DFT results

Task: estimate the r2SCAN+D3(BJ) result for AlICl6 in P21.
Answer: unit cell dimension a 6.084 angstrom, b-axis length 10.92 angstrom and lattice parameter c 7.021 angstrom

Q: What does r2SCAN give for W5As4 (tungsten arsenide) in I4/m?
A: The unit cell dimension a is 9.619 angstrom, the lattice parameter c is 3.293 angstrom, the crystallographic density D_x is 13.29 g cm⁻³, the nearest-neighbor distance averaged over all atoms is 2.525 angstrom and the shortest interatomic distance d_min is 2.491 angstrom.

Q: What does r2SCAN give for ordered Si0.5Ge0.5 in Cm?
A: The unit cell dimension a is 13.01 angstrom, the b-axis length is 3.922 angstrom and the lattice parameter c is 5.547 angstrom.

Q: What does PBEsol give for Ce substituting for Sr (6-fold site) in Sr3V2O8 in R-3m (1 in 6)?
A: The unit cell dimension a is 5.579 angstrom, the lattice parameter c is 19.93 angstrom, the average of the 6 shortest interatomic distances from the doping site is 2.492 angstrom and the relative change in volume per atom is -0.718 %.

Q: What does r2SCAN+D3(BJ) give for Sn3HfS6Se2 in P3m1?
A: The unit cell dimension a is 3.690 angstrom and the lattice parameter c is 24.10 angstrom.

Task: estimate the r2SCAN result for N substituting for C (site 2 of 2) in Hf5C3Sn2 in C2/m (1 in 9).
Answer: unit cell dimension a 5.754 angstrom, b-axis length 3.322 angstrom, lattice parameter c 17.12 angstrom, average of the 6 shortest interatomic distances from the doping site 2.298 angstrom and relative change in volume per atom -0.584 %

Q: What does r2SCAN+D3(BJ) give for S_Se (site 2 of 4) in Mo3VSe8 (molybdenum vanadium selenide) in Pmm2 (S doping level: 6.25%)?
A: The unit cell dimension a is 3.296 angstrom, the b-axis length is 12.78 angstrom, the lattice parameter c is 5.718 angstrom, the average of the 3 shortest interatomic distances from the doping site is 2.378 angstrom and the relative change in volume per atom is -0.878 %.

Q: What does r2SCAN give for Cl_O (site 1 of 3) in SnGa2O4 (tin gallium oxide) in Ama2 (1 of 24 replaced)?
A: The unit cell dimension a is 8.595 angstrom, the b-axis length is 9.644 angstrom, the lattice parameter c is 5.208 angstrom, the average of the 2 shortest interatomic distances from the doping site is 2.547 angstrom and the relative change in volume per atom is 3.387 %.

Task: estimate the r2SCAN result for Mg substituting for Li in LiScTi2O6 in Pmc21 (1 in 4).
Answer: unit cell dimension a 7.487 angstrom, b-axis length 5.105 angstrom, lattice parameter c 5.361 angstrom, average of the 4 shortest interatomic distances from the doping site 1.980 angstrom and relative change in volume per atom 0.942 %

Q: What does PBEsol give for Ni_Co (site 3 of 3) in Co-Al compound Co3Al4 in R3m (Ni doping level: 16.7%)?
A: The unit cell dimension a is 2.700 angstrom, the lattice parameter c is 42.96 angstrom, the average of the 12 shortest interatomic distances from the doping site is 2.582 angstrom and the relative change in volume per atom is 0.564 %.

Task: estimate the r2SCAN result for N_C (site 4 of 8) in Nb3Si5C8 in P3m1 (N doping level: 4.17%).
Answer: unit cell dimension a 3.174 angstrom, lattice parameter c 21.65 angstrom, average of the 4 shortest interatomic distances from the doping site 1.950 angstrom and relative change in volume per atom -0.390 %

Task: estimate the r2SCAN+rVV10 result for Fe_Mn in Mn2SCl2 in C2/m (1 of 12 replaced).
Answer: unit cell dimension a 6.288 angstrom, b-axis length 3.644 angstrom, lattice parameter c 8.789 angstrom, average of the 6 shortest interatomic distances from the doping site 2.510 angstrom and relative change in volume per atom -0.624 %

Q: What does r2SCAN give for Mn_Sn in AgCu2SnSe4 (silver copper tin selenide) in I-42m (1 of 4 replaced)?
A: The unit cell dimension a is 5.766 angstrom, the lattice parameter c is 11.31 angstrom, the average of the 4 shortest interatomic distances from the doping site is 2.438 angstrom and the relative change in volume per atom is -1.633 %.

Experiment gives Cu4La3P4O2 (I4/mmm) a = 4.033, c = 26.765 Å (X-ray diffraction).
Task: estimate the r2SCAN result for Cu4La3P4O2 in I4/mmm.
Answer: unit cell dimension a 4.040 angstrom, lattice parameter c 26.93 angstrom, crystallographic density D_x 6.249 g cm⁻³, nearest-neighbor distance averaged over all atoms 2.390 angstrom and shortest interatomic distance d_min 2.257 angstrom

Q: What does r2SCAN give for Ga_Mo in WC-type MoC (1 of 18 replaced)?
A: The unit cell dimension a is 2.920 angstrom, the lattice parameter c is 2.809 angstrom, the average of the 6 shortest interatomic distances from the doping site is 2.289 angstrom and the relative change in volume per atom is 0.302 %.

Q: What does r2SCAN give for Cu3Ag3Al2 in Pmm2?
A: The unit cell dimension a is 4.377 angstrom, the b-axis length is 5.496 angstrom, the lattice parameter c is 4.804 angstrom, the crystallographic density D_x is 8.165 g cm⁻³, the nearest-neighbor distance averaged over all atoms is 2.653 angstrom and the average distance d_avg from Cu to the 12 nearest atoms is 2.729 angstrom.